orthorhombic Sr2SI2 in Ibam was studied in DFT-PBE (remark: doubtful), where its hole mass (harmonic mean over directions) equals 2.086 m_e.